DFT results

Formula & Symmetry & Case & Method & Remark & Result & measured \\
\hline
Ni$_{2}$Cu$_{3}$Au$_{3}$ & P2/m & using the Pt$_{2}$Cu$_{3}$Au$_{3}$ cell parameters & DFT (PBEsol) & - & D(E) averaged from about 0.2 eV below to about 0.2 eV above E$_{F}$ 0.660 states/eV per atom; near-E$_{F}$ spin polarization -25.33 %; maximum local spin moment 0.279 Bohr magnetons & - \\
PdNb$_{2}$S$_{6}$ & C2/m & - & r²SCAN+D3(BJ) & - & smallest first-neighbour distance of palladium 2.327 angstrom; longest Pd–neighbour distance in the first coordination sphere 2.338 angstrom & - \\
guanajuatite (bismuth(III) selenide) & - & +1.5% equibiaxial strain in (001), other strain components zero & M06-HF & doubtful: the step to a band edge, which was taken from another method's bands, may not hold here & calculated lowest direct band-gap energy E$_{dir}$ 5.985 eV & unstrained Bi2Se3 (tetradymite, R-3m): band gap 0.27 eV (298 K) \\
CaV$_{2}$O$_{6}$ (calcium metavanadate) & P4/mmm & using the CaTa$_{2}$O$_{6}$ cell parameters & HSE06 hybrid DFT & - & calculated lowest direct band-gap energy E$_{dir}$ 1.187 eV & - \\
rhombohedral IrCsS₂ & R3m & - & r²SCAN+rVV10 & - & effective mass of electrons 0.49 m₀ & - \\
ZrSe$_{2}$ (zirconium diselenide) & R$\bar{3}$m & using the SnSe$_{2}$ cell parameters & r²SCAN+D3(BJ) & - & elastic stiffness constant C$_{33}$ 30.64 GPa; elastic stiffness constant C$_{44}$ 4.38 GPa; isotropic Poisson ratio (VRH) 0.264 & - \\
Na2SrBe2F8 & R-3m & - & PET-MAD-S 1.6 (machine-learned potential) & - & V/N 11.4 Å3/atom & - \\
C$_{8}$H$_{5}$ClN$_{4}$ & P$\bar{1}$ & - & r²SCAN+D3(BJ) & - & formation energy 0.01 eV per atom & - \\
FePt (iron platinum) & R$\bar{3}$m & - & r²SCAN+SOC & - & D(E) averaged from about 0.2 eV below to about 0.2 eV above E$_{F}$ 0.804 states/eV per atom; maximum local spin moment 3.130 Bohr magnetons; largest absolute orbital contribution to an atom's magnetic moment 0.077 Bohr magnetons; total energy with respect to the P4/mmm structure 143.6 meV atom⁻¹ & FePt (CuAuI type, P4/mmm): ordered moment 2.8 μB (for Fe, 300 K, ordered, moment parallel to c, neutron diffraction) \\
C$_{3}$Si & Pmma & +4.5% equibiaxial strain in (001), other strain components zero & r2SCAN meta-GGA & - & strain energy 63.11 meV atom⁻¹; mean biaxial stress (tension positive) 25.62 GPa & - \\
FeCo$_{3}$Pt & P2$_{1}$/m & - & EAM (force field) & - & frequency of the lowest Γ-point optical mode (negative values denote imaginary frequencies) 91.84 cm⁻¹ & - \\
MgLi$_{2}$SiS$_{4}$ & I$\bar{4}$2m & - & r2SCAN meta-GGA & - & E$_{onset}$ (α = 10 μm⁻¹) 4.710 eV; optical reflectivity at a wavelength of 589 nm 13.44 %; n(589 nm) 2.158; optical extinction coefficient at a wavelength of 589 nm 0.000; n(193 nm) 2.568; optical extinction coefficient at a wavelength of 193 nm 1.289 & - \\
Co$_{2}$NiPd & P2$_{1}$/m & - & PBEsol+DMFT & - & largest long-lived d-shell local moment in the paramagnetic state 1.238 Bohr magnetons; maximum equal-time d-shell moment 1.762 Bohr magnetons; quasiparticle mass enhancement 3.062 & - \\
Ba3Tl2O6 & I4/mmm & - & DFT-LDA & doubtful: it includes the strain energy of another functional's geometry & formation energy -2.21 eV per atom & - \\
Cd$_{2}$LaRh & Cmcm & +3% uniaxial deformation along [010] & DFT (PBEsol) & doubtful: it relaxed to a cell whose proportions differ from the given one's by over 8% & D(E) averaged from about 0.2 eV below to about 0.2 eV above E$_{F}$ 0.548 states/eV per atom; strain energy 6.134 meV atom⁻¹; uniaxial stress (tension positive) 2.945 GPa & - \\
W2Pt2AlCu & P21/m & - & r2SCAN meta-GGA & - & V/N 14.7 Å3/atom & - \\
ScNbO$_{4}$ (scandium niobate) & C2/c & - & SevenNet-0 (machine-learned potential) & - & V/N 11.4 Å3/atom & - \\
Rb$_{2}$NbBr$_{2}$I$_{4}$ & I4/mmm & - & PBEsol+DMFT & - & largest long-lived d-shell local moment in the paramagnetic state 0.979 Bohr magnetons; maximum equal-time d-shell moment 1.723 Bohr magnetons & - \\
Hg$_{5}$ZnS$_{2}$Te$_{4}$ & P3m1 & +2% uniaxial deformation along [1$\bar{1}$00] & PET-OMat-S (machine-learned potential) & - & V/N 32.5 Å3/atom & - \\
Rh$_{2}$Al$_{3}$ & Fddd & - & DFT (PBEsol) & - & D(E) averaged from about 0.2 eV below to about 0.2 eV above E$_{F}$ 0.264 states/eV per atom; total energy with respect to the I4/mmm structure 27.62 meV atom⁻¹ & - \\
MoP2 & Cmc21 & +0.75% uniaxial strain along [100] & r²SCAN+D3(BJ) & - & D(E) averaged from about 0.2 eV below to about 0.2 eV above E$_{F}$ 0.161 states/eV per atom; strain energy 0.777 meV atom⁻¹; uniaxial stress (tension positive) 2.178 GPa & - \\
PbGe$_{2}$SeTe$_{2}$ & Immm & - & HSE06 hybrid DFT & - & calculated lowest direct band-gap energy E$_{dir}$ 0.762 eV & - \\
Au$_{4}$Cu$_{3}$ & Immm & - & DFT (PBEsol) & - & elastic Debye temperature θ$_{D}$ 219.7 K & - \\
MnGeO$_{2}$ & Cmc2$_{1}$ & - & r²SCAN+rVV10 & - & calculated VBM–CBM gap 1.33 eV & - \\